Simulation summary

dissociative electron attachment to gas-phase GaHBr yielding GaH⁻ + Br
functional: B2GP-PLYP-D3(BJ)//ωB97X-D3(BJ)
remark: not checked against measurements
thermochemical threshold energy at 0 K: 2.33 eV

gas-phase dissociative ionization e⁻ + SiCl(NMe2)2 → SiCl(NMe2) + NMe2⁺ + 2 e⁻
functional: r2SCAN-D4//ωB97X-D3(BJ)
remark: not checked against measurements; a ground state's spin is unsure; the ion is taken intact, though it has a lower isomer
thermochemical threshold energy at 0 K: 10.58 eV

gas-phase dissociative ionization e⁻ + IrCp(CO)(NCMe) → IrCp(NCMe) + CO⁺ + 2 e⁻, NCMe: acetonitrile
functional: ωB97M-V//ωB97X-D3(BJ)
remark: not checked against measurements
thermochemical threshold energy at 0 K: 16.86 eV

the gas-phase dissociative ionization e⁻ + Rh(PH3) → Rh + PH3⁺ + 2 e⁻
functional: PBE0-D3(BJ)//ωB97X-D3(BJ)
remark: not checked against measurements; a ground state's spin is unsure; an atom's spin-orbit lowering may be too small
thermochemical threshold energy at 0 K: 11.53 eV

gas-phase dissociative ionization e⁻ + InMe(OtBu) → InMe + OtBu⁺ (rearranged) + 2 e⁻
functional: B2GP-PLYP-D3(BJ)//ωB97X-D3(BJ)
remark: not checked against measurements
thermochemical threshold energy at 0 K: 7.82 eV

gas-phase dissociative electron attachment e⁻ + NHtBu → NtBu + H⁻, parent molecule: tert-butylaminyl radical
functional: CCSD(T)//ωB97X-D3(BJ)
remark: not checked against measurements
thermochemical threshold energy at 0 K: 2.92 eV

electron-impact fragmentation of SnH2(CF3) gas into the cation SnH(CF3)⁺ and the atomic anion H⁻
functional: r2SCAN-D4//ωB97X-D3(BJ)
remark: not checked against measurements
thermochemical threshold energy at 0 K: 10.11 eV

gas-phase electron–H2O2 collision process yielding the HO2⁺ fragment ion, a neutral H atom and 2 free electrons, parent molecule: hydrogen peroxide
functional: r2SCAN-D4//ωB97X-D3(BJ)
thermochemical threshold energy at 0 K: 14.49 eV

the gas-phase dissociative electron attachment e⁻ + SbO2Cl → SbOCl + O⁻
functional: PBE0-D3(BJ)//ωB97X-D3(BJ)
remark: not checked against measurements
thermochemical threshold energy at 0 K: 0.73 eV

electron-impact fragmentation of RuH2F2 gas into the cation RuHF2⁺ and the atomic anion H⁻
functional: ωB97M-V//ωB97X-D3(BJ)
remark: not checked against measurements
thermochemical threshold energy at 0 K: 12.18 eV

gas-phase ion-pair formation e⁻ + SMe → H2CS⁺ + H⁻ + e⁻, parent molecule: methanethiyl radical
functional: B2GP-PLYP-D3(BJ)//ωB97X-D3(BJ)
remark: not checked against measurements
thermochemical threshold energy at 0 K: 10.94 eV

Ir⁺ + PH3 + 2e⁻ product channel in the electron ionization of gas-phase Ir(PH3)
functional: B2GP-PLYP-D3(BJ)//ωB97X-D3(BJ)
remark: not checked against measurements; a ground state's spin is unsure
thermochemical threshold energy at 0 K: 11.13 eV

gas-phase dissociative electron attachment e⁻ + SiH3(OiPr) → SiH3⁻ + OiPr
functional: r2SCAN-D4//ωB97X-D3(BJ)
remark: not checked against measurements
thermochemical threshold energy at 0 K: 3.14 eV

dissociative electron attachment to gas-phase VI3 yielding VI2⁻ + I
functional: r2SCAN-D4//ωB97X-D3(BJ)
remark: not checked against measurements
thermochemical threshold energy at 0 K: 0.35 eV

electron-impact fragmentation of C2F3Cl gas into the cation CF2CCl⁺ and the atomic anion F⁻, parent molecule: chlorotrifluoroethylene
functional: r2SCAN-D4//ωB97X-D3(BJ)
remark: not checked against measurements; a ground state's spin is unsure
thermochemical threshold energy at 0 K: 11.10 eV

gas-phase dissociative ionization e⁻ + SiH3(NEt2) → SiH3 + NEt2⁺ (rearranged) + 2 e⁻
functional: B2GP-PLYP-D3(BJ)//ωB97X-D3(BJ)
remark: not checked against measurements
thermochemical threshold energy at 0 K: 8.81 eV

electron-induced ion-pair dissociation of gaseous C2H2 into CH⁺ and CH⁻, parent molecule: acetylene
functional: r2SCAN-D4//ωB97X-D3(BJ)
remark: not checked against measurements
thermochemical threshold energy at 0 K: 19.41 eV

dissociative electron capture by gaseous CH2BrI to give CH2Br + I⁻
functional: r2SCAN-D4//ωB97X-D3(BJ)
remark: not checked against measurements
thermochemical threshold energy at 0 K: -1.03 eV

dissociative electron attachment to gas-phase Nb(O)H3 yielding Nb(O)H2⁻ + H
functional: CCSD(T)//ωB97X-D3(BJ)
remark: not checked against measurements; some of this molecule's thresholds have a large triples correction
thermochemical threshold energy at 0 K: 1.47 eV

the gas-phase dissociative electron attachment e⁻ + RhH(PF3)4 → RhH(PF3)3⁻ + PF3
functional: PBE0-D3(BJ)//ωB97X-D3(BJ)
remark: not checked against measurements
thermochemical threshold energy at 0 K: -0.57 eV

CF2⁻ + CHF channel of dissociative attachment to C2HF3 in the gas phase, parent molecule: trifluoroethylene
functional: B2GP-PLYP-D3(BJ)//ωB97X-D3(BJ)
remark: not checked against measurements
thermochemical threshold energy at 0 K: 4.47 eV

the gas-phase dissociative ionization e⁻ + Ti(SiH3)Cl3 → TiCl3⁺ + SiH3 + 2 e⁻
functional: PBE0-D3(BJ)//ωB97X-D3(BJ)
remark: not checked against measurements
thermochemical threshold energy at 0 K: 10.59 eV

gas-phase dissociative electron attachment e⁻ + SiH3Et → SiH3 + C2H5⁻
functional: B2GP-PLYP-D3(BJ)//ωB97X-D3(BJ)
remark: not checked against measurements
thermochemical threshold energy at 0 K: 3.85 eV

the gas-phase dissociative electron attachment e⁻ + ZnMe2(NMe3) → ZnMe(NMe3) + CH3⁻
functional: r2SCAN-D4//ωB97X-D3(BJ)
remark: not checked against measurements
thermochemical threshold energy at 0 K: 3.06 eV

Pd⁺ + O2CH + 2e⁻ product channel in the electron ionization of gas-phase Pd(O2CH)
functional: ωB97M-V//ωB97X-D3(BJ)
remark: not checked against measurements
thermochemical threshold energy at 0 K: 11.17 eV

gas-phase dissociative electron attachment e⁻ + ZrCp(OH) → Zr(OH)⁻ + Cp
functional: CCSD(T)//ωB97X-D3(BJ)
remark: not checked against measurements
thermochemical threshold energy at 0 K: 4.10 eV

process NiCl(NH2)(g) + e⁻ → Ni(NH2)(g) + Cl⁺(g) + 2e⁻
functional: ωB97M-V//ωB97X-D3(BJ)
remark: not checked against measurements
thermochemical threshold energy at 0 K: 17.18 eV

the gas-phase dissociative electron attachment e⁻ + SiMe2(tBu) → SiMe(tBu) + CH3⁻
functional: r2SCAN-D4//ωB97X-D3(BJ)
remark: not checked against measurements
thermochemical threshold energy at 0 K: 2.97 eV

PH2⁻ + SH channel of dissociative attachment to PH2(SH) in the gas phase
functional: r2SCAN-D4//ωB97X-D3(BJ)
remark: not checked against measurements
thermochemical threshold energy at 0 K: 1.57 eV

gas-phase dissociative electron attachment e⁻ + ReO2Me → Re(O)Me⁻ + O
functional: CCSD(T)//ωB97X-D3(BJ)
remark: not checked against measurements; some of this molecule's thresholds have a large triples correction; a ground state's spin is unsure
thermochemical threshold energy at 0 K: 5.81 eV

dissociative electron attachment to gas-phase MgCl(OH) yielding Mg(OH)⁻ + Cl
functional: CCSD(T)//ωB97X-D3(BJ)
remark: not checked against measurements
thermochemical threshold energy at 0 K: 3.64 eV

gas-phase dissociative ionization e⁻ + Co(C2Me2)(CO)(NO) → Co(C2Me2)(NO) + CO⁺ + 2 e⁻, C2Me2: 2-butyne
functional: B2GP-PLYP-D3(BJ)//ωB97X-D3(BJ)
remark: not checked against measurements
thermochemical threshold energy at 0 K: 15.68 eV